B1 cerium antimonide(110) slab, 11.1 Å film / HISS / computed E_g 0.00 eV; vs lab value: bulk CeSb (Fm-3m): band gap = 0 eV (a metal, no gap)
Rb3OI(11-20) slab (space group P63/mmc, hexagonal), 11.6 Å film / HSEsol+SOC / conduction band minimum below the vacuum level 0.91 eV
In3Te4 (space group R-3m, rhombohedral), Br(Te) center (3-fold site), 1 in 16 / rVV10 (remark: doubtful) / DOS within ~0.4 eV of E_F 0.323 states/eV per atom
Zn4Se2STe (space group I-42m) / r2SCAN / elastic Debye temperature θ_D 283.6 K
CuSn2S4 (space group I41/amd), Zn substituting for Cu, 1 in 4 / PBEsol / cell parameter a 7.503 angstrom / lattice constant c 10.54 angstrom / doped-site bond distance d_avg, averaged over the 4 nearest neighbours 2.325 angstrom / ΔV/V (per-atom volumes) 1.733 %
Cs2YbBr3Cl (space group Immm, orthorhombic) / PBEsol / low-frequency dielectric constant 8.1
La2CoMnO6 (space group R-3) / HSE06 / maximum site-projected spin moment 3.101 μB
NbIr2Rh (space group P4/mmm) / WC / DOS within ~0.4 eV of E_F 0.477 states/eV per atom